According to LAK, Cl replacing O in amorphous Al2O3 between ruthenium (0001) electrodes (distance to the outermost electrode plane 8.4 Å, interface 1, in am-Al2O3, coordination 3 Al, sheet density 10.5×10¹³ cm⁻²) (remark: one site in one model; includes another atom's leaving its site) has a charge state at the electrode Fermi level of 1 e, a number of electrons the electrode gains from the defect, from Bader analysis of 0.35 and a Bader partial charge of Cl of -0.87 e. At the LAK level, Al_Hf in an amorphous HfO2/amorphous SiO2 stack between TiN(001) electrodes with 1.7 excess O per nm² (9.3 Å from the electrode's outer plane at interface 1 (with the amorphous HfO2) and 2.9 Å from the boundary between the oxides, in the amorphous HfO2, at a site bonded to 7 O, 8.6×10¹³ per cm²) (remark: one site in one model; the charge is unsure) shows a charge state at the electrode Fermi level of -1 e.